Computed values

1. Co2MnScC (space group P4/mmm, tetragonal): r²SCAN total magnetic moment per atom 0.75 Bohr magnetons per atom
2. (110) PdPt4Fe5 surface (space group P2/m, monoclinic), 9.2 Å film: HSE12s total magnetic moment per atom 1.89 Bohr magnetons per atom
3. FeSb2O6 (space group P42/mnm, tetragonal): DFT-LDA total magnetic moment per atom 0.46 Bohr magnetons per atom
4. CoLaSb2 (space group P4/nmm, tetragonal): r²SCAN total magnetic moment per atom 0.33 Bohr magnetons per atom
5. IrMnLiO6 (space group P312, trigonal): r²SCAN+rVV10 (remark: doubtful: the run may have ended in a false, metastable or unconverged electronic or spin state) total magnetic moment per atom 0.55 Bohr magnetons per atom
6. Ag2Cu2Pd7Ni (space group P1, triclinic): r²SCAN total magnetic moment per atom 0.15 Bohr magnetons per atom
7. ordered PuAs0.25P0.75 (space group Pm-3m, cubic): PBEsol+SOC total magnetic moment per atom 2.22 Bohr magnetons per atom
8. (10-10) Pt2CoO6 surface (space group P-31m, trigonal), 13.2 Å film: HSE total magnetic moment per atom 0.56 Bohr magnetons per atom
9. (101) Fe5Ta4Sc surface (space group P4/mmm, tetragonal), 8.9 Å film: rev-vdW-DF2 total magnetic moment per atom 0.34 Bohr magnetons per atom
10. Pu2SOF2 (space group P-4m2, tetragonal): r²SCAN total magnetic moment per atom 1.67 Bohr magnetons per atom
11. (100) Pd2Co surface (space group C2/m, monoclinic), 9.7 Å film: HSE total magnetic moment per atom 0.95 Bohr magnetons per atom
12. KMnF4 (space group P21/c), (010) surface, 11.5 Å film: PBEsol+U total magnetic moment per atom 0.67 Bohr magnetons per atom
13. Ag2Pr2O5 (space group C2/m, monoclinic): HSE total magnetic moment per atom 0.39 Bohr magnetons per atom
14. (100) gadolinium oxychloride surface (space group P4/nmm, tetragonal), 3.9 Å film: HSE03 total magnetic moment per atom 2.33 Bohr magnetons per atom
15. (100) GaNiPdMn surface (space group I-4m2, tetragonal), 5.7 Å film: MGGAC total magnetic moment per atom 1.19 Bohr magnetons per atom
16. Ni4Pd, (110) film, about 9 Å thick ({100} on the underlying cubic axes): r²SCAN total magnetic moment per atom 0.67 Bohr magnetons per atom